Computed values

We ran HSE06 on r2SCAN geometries on an O atom (bonded to 3 In and 1 Zn; 3.14 Å from the defect) at interstitial H (charge -1; as a hydroxyl; nearest metals Ga at 2.4 Å, Ga at 2.5 Å, In at 2.6 Å, In at 2.9 Å and Ga at 3.3 Å) in amorphous oxide with a metal composition of In:Ga:Zn = 3:2:1 (remark: such values missed their lab check; a learned potential made the glass; metals trap two of the electrons, and in HSE06 such forms are almost never as stable as charge +1) and found that its ¹⁷O quadrupolar coupling constant C_Q is -2.29 MHz.

When an O atom (bonded to 2 Ga and 1 Zn; 2.64 Å from the defect) at an O vacancy holding two H (charge +2; as one H on metal and a hydroxyl; the missing O was bonded to 1 In, 2 Ga and 1 Zn; nearest metals Ga at 1.8 Å, Ga at 2.3 Å, In at 2.4 Å, Zn at 2.8 Å and Ga at 3.4 Å) in amorphous oxide with a metal composition of In:Ga:Zn = 2:3:1 is calculated with r2SCAN (remark: such values missed their lab check; a learned potential made the glass), the ¹⁷O quadrupolar coupling constant C_Q is 4.76 MHz and the EFG tensor asymmetry is 0.84.

When an O atom (bonded to 3 In and 1 Ga; 2.90 Å from the defect) at an O vacancy holding two H (charge 0; as two H on metals; the missing O was bonded to 4 In; nearest metals In at 2.2 Å, In at 2.2 Å, In at 2.2 Å, In at 2.4 Å and In at 3.7 Å) in amorphous In-Ga oxide (In:Ga = 3:1) is calculated with r2SCAN (remark: such values missed their lab check; a learned potential made the glass), the ¹⁷O quadrupolar coupling constant C_Q is -1.72 MHz and the EFG tensor asymmetry is 0.53.

We ran r2SCAN on an O atom (bonded to 2 In and 1 Ga; 2.93 Å from the defect) at an O vacancy holding one H (charge +1; as H on metal; the missing O was bonded to 2 In and 1 Ga; nearest metals In at 1.8 Å, In at 2.2 Å, Ga at 2.8 Å, In at 3.2 Å and In at 3.6 Å) in amorphous oxide with a metal composition of In:Ga:Zn = 10:1:1 (remark: such values missed their lab check; a learned potential made the glass) and found that its ¹⁷O quadrupolar coupling constant C_Q is 5.08 MHz and its EFG tensor asymmetry is 0.35.

We ran r2SCAN on an O atom (bonded to 2 Ga and 1 Zn; 2.41 Å from the defect) at interstitial H (charge -1; as a hydroxyl; nearest metals Zn at 2.4 Å, Zn at 2.5 Å, Ga at 2.6 Å, Ga at 2.8 Å and Zn at 3.0 Å) in amorphous Ga-Zn oxide (Ga:Zn = 1:1) (remark: such values missed their lab check; a learned potential made the glass; metals trap two of the electrons; includes a lasting rearrangement of the glass) and found that its ¹⁷O quadrupolar coupling constant C_Q is 4.96 MHz and its EFG tensor asymmetry is 0.40.

When an O atom (bonded to 2 Ga and 1 Zn at 1.80 to 2.05 Å) in amorphous Ga-Zn oxide (Ga:Zn = 5:1) (defect-free, quenched sample 6) is calculated with HSE06 on r2SCAN geometries (remark: such values missed their lab check; a learned potential made the glass; the sign means little, as η is near 1), the ¹⁷O quadrupolar coupling constant C_Q is 5.63 MHz.

When an O atom (bonded to 1 In, 1 Ga and 2 Zn; 3.90 Å from the defect) at interstitial H (charge +1; as a hydroxyl; nearest metals Zn at 2.6 Å, Ga at 2.8 Å, In at 2.8 Å, In at 2.8 Å and Ga at 2.9 Å) in amorphous oxide with a metal composition of In:Ga:Zn = 2:1:3 is calculated with LAK on r2SCAN geometries (remark: such values missed their lab check; a learned potential made the glass; includes a lasting rearrangement of the glass), the ¹⁷O quadrupolar coupling constant C_Q is 1.63 MHz.

We ran r2SCAN on an O atom (bonded to 1 Ga and 3 Zn; 2.61 Å from the defect) at interstitial H (charge -1; as a hydroxyl; nearest metals Zn at 2.2 Å, Zn at 2.4 Å, Zn at 2.4 Å, Zn at 2.4 Å and Zn at 2.7 Å) in amorphous gallium-zinc oxide (1:2 Ga:Zn) (remark: such values missed their lab check; a learned potential made the glass; metals trap two of the electrons, and in HSE06 such forms are almost never as stable as charge +1; includes a lasting rearrangement of the glass) and found that its ¹⁷O quadrupolar coupling constant C_Q is 2.71 MHz and its EFG tensor asymmetry is 0.80.

When an O atom (bonded to 4 Zn; 3.04 Å from the defect) at an O vacancy holding one H (charge -1; as H on metal; the missing O was bonded to 4 Zn; nearest metals Zn at 1.6 Å, Zn at 1.7 Å, Zn at 1.7 Å, Zn at 2.2 Å and Zn at 3.5 Å) in amorphous gallium-zinc oxide (1:5 Ga:Zn) is calculated with r2SCAN (remark: such values missed their lab check; a learned potential made the glass; metals trap two of the electrons, and in HSE06 such forms are almost never as stable as charge +1), the ¹⁷O quadrupolar coupling constant C_Q is -1.91 MHz and the EFG tensor asymmetry is 0.50.

When an O atom (bonded to 3 In and 1 Ga at 1.89 to 2.44 Å) in amorphous indium-gallium oxide (2:1 In:Ga) (defect-free quenched configuration #6) is calculated with HSE06 on r2SCAN geometries (remark: such values missed their lab check; a learned potential made the glass), the ¹⁷O quadrupolar coupling constant C_Q is -2.84 MHz.

We ran HSE06 on r2SCAN geometries on an O atom (bonded to 2 In and 2 Zn; 3.29 Å from the defect) at an O vacancy (charge 0; the missing O was bonded to 4 Zn; nearest metals Zn at 1.6 Å, Zn at 1.7 Å, Zn at 1.8 Å, Zn at 2.0 Å and Zn at 3.4 Å) in amorphous indium-zinc oxide (1:5 In:Zn) (remark: such values missed their lab check; a learned potential made the glass) and found that its ¹⁷O quadrupolar coupling constant C_Q is 3.00 MHz.

We ran r2SCAN on an O atom (bonded to 3 In; 2.86 Å from the defect) at an O vacancy (charge +2; the missing O was bonded to 3 In and 1 Ga; nearest metals In at 2.4 Å, In at 2.5 Å, Ga at 2.6 Å, In at 2.8 Å and Zn at 3.4 Å) in amorphous oxide with a metal composition of In:Ga:Zn = 5:1:6 (remark: such values missed their lab check; a learned potential made the glass) and found that its ¹⁷O quadrupolar coupling constant C_Q is 5.36 MHz and its EFG tensor asymmetry is 0.49.

When an O atom (bonded to 1 Ga and 3 Zn; 3.29 Å from the defect) at an O vacancy holding one H (charge -1; as H on metal; the missing O was bonded to 1 Ga and 3 Zn; nearest metals Zn at 1.9 Å, Zn at 2.0 Å, Ga at 2.1 Å, Zn at 2.7 Å and Ga at 2.8 Å) in amorphous oxide with a metal composition of In:Ga:Zn = 1:3:6 is calculated with r2SCAN (remark: such values missed their lab check; a learned potential made the glass; metals trap two of the electrons, and in HSE06 such forms are almost never as stable as charge +1), the ¹⁷O quadrupolar coupling constant C_Q is 2.38 MHz and the EFG tensor asymmetry is 0.80.

When an O atom (bonded to 4 Ga; to 3 Ga without the defect; 2.65 Å from the defect) at an O vacancy holding two H (charge 0; as two H on metals; the missing O was bonded to 3 Ga; nearest metals Ga at 1.8 Å, Ga at 2.1 Å, Ga at 2.2 Å, Zn at 3.4 Å and Ga at 3.5 Å) in amorphous gallium-zinc oxide (2:1 Ga:Zn) is calculated with HSE06 on r2SCAN geometries (remark: such values missed their lab check; a learned potential made the glass), the ¹⁷O quadrupolar coupling constant C_Q is 4.22 MHz.

When an O atom (bonded to 2 In and 2 Ga; to 1 In and 2 Ga without the defect; 2.49 Å from the defect) at an O vacancy holding one H (charge -1; as H on metal; the missing O was bonded to 2 In and 1 Ga; nearest metals In at 1.9 Å, In at 1.9 Å, Ga at 1.9 Å, In at 3.3 Å and Ga at 3.5 Å) in amorphous indium-gallium oxide (1:2 In:Ga) is calculated with LAK on r2SCAN geometries (remark: such values missed their lab check; a learned potential made the glass; metals trap two of the electrons, and in HSE06 such forms are almost never as stable as charge +1), the ¹⁷O quadrupolar coupling constant C_Q is 1.68 MHz.

When an O atom (bonded to 3 In and 1 Zn; 3.10 Å from the defect) at interstitial H (charge -1; as H on metal; nearest metals Zn at 2.0 Å, In at 2.0 Å, Zn at 2.0 Å, Zn at 2.3 Å and Zn at 3.1 Å) in amorphous indium-zinc oxide (2:1 In:Zn) is calculated with LAK on r2SCAN geometries (remark: such values missed their lab check; a learned potential made the glass; it may ionize in a larger cell; usually not the lowest form at this charge), the ¹⁷O quadrupolar coupling constant C_Q is 1.67 MHz.

We ran r2SCAN on an O atom (bonded to 2 In and 1 Zn; 3.45 Å from the defect) at an O vacancy holding one H (charge -1; as H on metal; the missing O was bonded to 1 In, 1 Ga and 1 Zn; nearest metals Ga at 1.5 Å, In at 1.9 Å, Zn at 2.4 Å, Ga at 3.4 Å and Ga at 3.6 Å) in amorphous oxide with a metal composition of In:Ga:Zn = 2:1:1 (remark: such values missed their lab check; a learned potential made the glass; it may ionize in a larger cell; metals trap two of the electrons, and in HSE06 such forms are almost never as stable as charge +1) and found that its ¹⁷O quadrupolar coupling constant C_Q is 4.53 MHz and its EFG tensor asymmetry is 0.32.

When an O atom (bonded to 3 Ga; 2.57 Å from the defect) at interstitial H (charge +1; as a hydroxyl; nearest metals Zn at 2.3 Å, In at 2.6 Å, Ga at 2.8 Å, Zn at 2.9 Å and Ga at 2.9 Å) in amorphous oxide with a metal composition of In:Ga:Zn = 1:3:2 is calculated with r2SCAN (remark: such values missed their lab check; a learned potential made the glass; includes a lasting rearrangement of the glass), the ¹⁷O quadrupolar coupling constant C_Q is 5.51 MHz and the EFG tensor asymmetry is 0.28.

When an O atom (bonded to 3 In and 1 Zn; 2.96 Å from the defect) at interstitial H (charge -1; as a hydroxyl; nearest metals Zn at 2.4 Å, Zn at 2.5 Å, In at 2.7 Å, In at 3.0 Å and Zn at 3.1 Å) in amorphous oxide with a metal composition of In:Ga:Zn = 5:1:3 is calculated with LAK on r2SCAN geometries (remark: such values missed their lab check; a learned potential made the glass; it may ionize in a larger cell; metals trap two of the electrons, and in HSE06 such forms are almost never as stable as charge +1), the ¹⁷O quadrupolar coupling constant C_Q is -2.68 MHz.

We ran r2SCAN on an O atom (bonded to 2 In and 2 Zn; to 2 In and 1 Zn without the defect; 3.49 Å from the defect) at interstitial H (charge -1; as a hydroxyl; nearest metals Zn at 2.7 Å, In at 2.7 Å, In at 3.1 Å, Zn at 3.2 Å and Ga at 3.3 Å) in amorphous oxide with a metal composition of In:Ga:Zn = 1:4:1 (remark: such values missed their lab check; a learned potential made the glass; metals trap two of the electrons, and in HSE06 such forms are almost never as stable as charge +1) and found that its ¹⁷O quadrupolar coupling constant C_Q is 1.71 MHz and its EFG tensor asymmetry is 0.59.

When an O atom (bonded to 2 In and 1 Ga; 3.80 Å from the defect) at an O vacancy with one H 3.9 Å away (charge -1; as H on metal; the missing O was bonded to 2 In and 1 Zn; the metals nearest to the vacant site are Ga at 1.1 Å, Zn at 1.8 Å, Zn at 2.0 Å, In at 3.3 Å and Zn at 3.4 Å) in amorphous oxide with a metal composition of In:Ga:Zn = 3:1:1 is calculated with HSE06 on r2SCAN geometries (remark: such values missed their lab check; a learned potential made the glass; it may ionize in a larger cell; metals trap two of the electrons, and in HSE06 such forms are almost never as stable as charge +1), the ¹⁷O quadrupolar coupling constant C_Q is 3.11 MHz.

We ran HSE06 on r2SCAN geometries on an O atom (bonded to 3 Ga; 3.82 Å from the defect) at an O vacancy (charge 0; the missing O was bonded to 4 Ga; nearest metals Ga at 1.2 Å, Ga at 1.7 Å, Ga at 2.2 Å, Ga at 2.5 Å and Ga at 3.5 Å) in Ga₂O₃ (amorphous) (remark: such values missed their lab check; a learned potential made the glass) and found that its ¹⁷O quadrupolar coupling constant C_Q is 4.99 MHz.

When an O atom (bonded to 3 In and 1 Zn at 2.00 to 2.31 Å) in amorphous indium-zinc oxide (1:1 In:Zn) (defect-free quenched configuration #7) is calculated with r2SCAN (remark: such values missed their lab check; a learned potential made the glass), the ¹⁷O quadrupolar coupling constant C_Q is 2.84 MHz and the EFG tensor asymmetry is 0.67.

We ran HSE06 on r2SCAN geometries on an O atom (bonded to 1 In, 1 Ga and 1 Zn; to 2 In, 1 Ga and 1 Zn without the defect; 1.93 Å from the defect) at an O vacancy with one H 3.2 Å away (charge -1; as H on metal; the missing O was bonded to 2 In, 1 Ga and 1 Zn; the metals nearest to the vacant site are Ga at 1.5 Å, In at 1.9 Å, In at 2.1 Å, Ga at 3.7 Å and In at 3.8 Å) in amorphous oxide with a metal composition of In:Ga:Zn = 4:1:1 (remark: such values missed their lab check; a learned potential made the glass; it may ionize in a larger cell; metals trap two of the electrons, and in HSE06 such forms are almost never as stable as charge +1; includes a lasting rearrangement of the glass) and found that its ¹⁷O quadrupolar coupling constant C_Q is 5.90 MHz.